Calculated properties

KH2OBr2Cl (Pc) by PBEsol => average distance between Br and its 2 nearest neighbours 2.637 Å, average distance between Cl and its 2 nearest neighbours 2.326 Å
Li4H8O4I2BrCl (Pm) by PBEsol => average distance between Br and its 2 nearest neighbours 2.297 Å, average distance between I and its 2 nearest neighbours 2.477 Å
BeBrCl (Ima2) by PBE+D3(BJ) => average distance between Br and its 2 nearest neighbours 2.189 Å
Au4N3Br3 (C2) by PBE => average distance between Br and its 2 nearest neighbours 2.606 Å
As4S2Se2Br3Cl (Pm) by PBE+D3(BJ) => average distance between Br and its 2 nearest neighbours 2.795 Å, average distance between Cl and its 2 nearest neighbours 2.668 Å
Co2BrCl5 (Amm2) by rev-vdW-DF2 => average distance between Br and its 2 nearest neighbours 2.380 Å
KH2OBrCl2 (Pc) by PBEsol => average distance between Br and its 2 nearest neighbours 2.399 Å, average distance between Cl and its 2 nearest neighbours 2.269 Å
As2SSeBrCl (Pm) by PBE+D3(BJ) => average distance between Br and its 2 nearest neighbours 2.790 Å, average distance between Cl and its 2 nearest neighbours 2.673 Å
Au4Br3Cl (Imm2) by PBEsol => average distance between Br and its 2 nearest neighbours 2.406 Å
ScAlBr5Cl (P1) by PBE => average distance between Br and its 2 nearest neighbours 2.605 Å
CdHgZn2P2BrCl (Cm) by PBEsol => average distance between Br and its 2 nearest neighbours 2.676 Å, average distance between Cl and its 2 nearest neighbours 2.545 Å